Task: estimate the r2SCAN+rVV10 result for MgAl2Se4 (I-4).
Answer: volume 25.1 Å³/atom

Task: estimate the r2SCAN+rVV10 result for Na3GeTeSe2 (P21/c).
Answer: volume 26.9 Å³/atom

Task: estimate the r2SCAN result for MgVO2 (R-3m).
Answer: volume 9.5 Å³/atom

Task: estimate the r2SCAN result for Ca2NiCoN2 (P42/mnm).
Answer: volume 14.7 Å³/atom

Task: estimate the r2SCAN result for Ca2ThMoO4(AsO4)(PO4) (I41md).
Answer: volume 13.8 Å³/atom

Q: What does r2SCAN give for GaTh2SiSe2 (Immm)?
A: The volume is 24.1 Å³/atom.

Q: What does r2SCAN give for TaWMnSi6 (I4mm)?
A: The volume is 13.2 Å³/atom.

Task: estimate the r2SCAN result for HfZrGe (P4/mbm).
Answer: volume 19.6 Å³/atom

Q: What does r2SCAN+rVV10 give for Cs3Nb9Sb7 (Amm2)?
A: The volume is 27.4 Å³/atom.

Q: What does r2SCAN give for Li12Ge2S5 (R-3m)?
A: The volume is 15.9 Å³/atom.

Q: What does r2SCAN+D4 give for AlTa4Se9 (P3m1)?
A: The volume is 29.2 Å³/atom.

Task: estimate the r2SCAN result for Pt3AgSn4 (P-3m1).
Answer: volume 21.1 Å³/atom

Q: What does HSE06 give for Ti3GeO8 (C2/m)?
A: The volume is 11.1 Å³/atom.

Q: What does r2SCAN+rVV10 give for HfTa3Sn2C3 (P3m1)?
A: The volume is 14.7 Å³/atom.

Task: estimate the r2SCAN result for GaVO4 (I-43d).
Answer: volume 18.9 Å³/atom

Q: What does r2SCAN+rVV10 give for K3Al5Te8 (C2)?
A: The volume is 31.3 Å³/atom.